Crystal & Space group & Functional & Result \\
\hline
Cu2EuKF8 & I422 & r2SCAN & in-plane (ab) hole effective mass 31 mₑ; m*_h,∥c 15 mₑ \\
CuAg2SrF6 & P2_1/c & r2SCAN+U & average volume per atom 14.7 Å³ per atom \\
GaMg3La4 & P4/mmm & r2SCAN & energy width ΔE of the hyperbolic window 0.00 eV; absorptive part ε_2 of the interband dielectric function averaged from 800 to 2500 nm 38 \\
MnCrV2 & F-43m & r2SCAN & imaginary part of the interband dielectric function at 0.5 eV 40; imaginary part of the interband dielectric function at 0.75 eV 35; imaginary part of the interband dielectric function at 1 eV 21; imaginary part of the interband dielectric function at 1.25 eV 27; imaginary part of the interband dielectric function at 1.5 eV 30; imaginary part of the interband dielectric function at 2 eV 27 \\